| Compound | Symmetry | Case | Theory | Remark | Volume [Å³ per atom] |
|---|---|---|---|---|---|
| BaSrTi2O6 (BST50) | Pmm2, no. 25 | +0.75% uniaxial strain parallel to [100] | rigid-ion Morse (force field) | doubtful | 12.5 |